Computed values

formula, symmetry, case, functional, remark, result
Ti₆Bi₂As, #157, "neutral As-on-Bi antisite (AsBi), 27-atom supercell", r²SCAN, -, average outward breathing displacement of the defect's nearest neighbours -0.156 Å; max. displacement of host atoms 0.186 Å
MgRh₄Zn₂Ge, #123, "neutral Zn-on-Rh antisite (ZnRh), 32-atom supercell", r²SCAN, -, average outward breathing displacement of the defect's nearest neighbours 0.005 Å; max. displacement of host atoms 0.117 Å
La5Pt2Sn, Fmmm, "neutral La-on-Pt antisite (site 1 of 2), 32-atom cell", r²SCAN, -, average outward breathing displacement of the defect's nearest neighbours 0.082 Å; max. displacement of host atoms 0.206 Å
Y₈Ge₅S, #82, "neutral Y monovacancy (VY) (3-fold site), 28-atom supercell", r²SCAN, -, average outward breathing displacement of the defect's nearest neighbours 0.176 Å; max. displacement of host atoms 0.406 Å
Ag₅Cu₆Al, #8, "neutral Ag-on-Cu antisite (AgCu) (site 1 of 6), 36-atom supercell", r²SCAN, -, average outward breathing displacement of the defect's nearest neighbours 0.049 Å; max. displacement of host atoms 0.102 Å
Sc₃Hf₄Zr₄, #2, "neutral Hf monovacancy (VHf) (next to 2 Hf, 5 Sc and 5 Zr), 44-atom supercell", r²SCAN, -, average outward breathing displacement of the defect's nearest neighbours 0.057 Å; max. displacement of host atoms 0.125 Å
Co₂PtCu₁₂Al, #12, "neutral Al-on-Cu antisite (AlCu) (next to 1 Al, 3 Co and 8 Cu), 32-atom supercell", GGA-PBEsol, -, average outward breathing displacement of the defect's nearest neighbours 0.015 Å; max. displacement of host atoms 0.076 Å
vacancy-ordered double perovskite Rb2TeI6, P4/mnc, "neutral I vacancy (3-fold site), 36-atom cell", HSE, -, average outward breathing displacement of the defect's nearest neighbours -0.245 Å; max. displacement of host atoms 0.453 Å
LuCuO₂, #194, "neutral Cu-on-Lu antisite (CuLu), 32-atom supercell", HSE, -, average outward breathing displacement of the defect's nearest neighbours -0.100 Å; max. displacement of host atoms 0.114 Å
Ru₂Pt₂NiAl₅, #123, "neutral Al-on-Pt antisite (AlPt), 40-atom supercell", r²SCAN, doubtful: the result may have an error that comes from the set-up or the analysis, average outward breathing displacement of the defect's nearest neighbours 0.017 Å
GaAl₂BAs₄, #25, "neutral B monovacancy (VB), 64-atom supercell", r²SCAN, -, average outward breathing displacement of the defect's nearest neighbours 0.083 Å; max. displacement of host atoms 0.264 Å
SrCo₂Ga₃, #63, "neutral Sr monovacancy (VSr), 24-atom supercell", r²SCAN, -, average outward breathing displacement of the defect's nearest neighbours -0.056 Å; max. displacement of host atoms 0.404 Å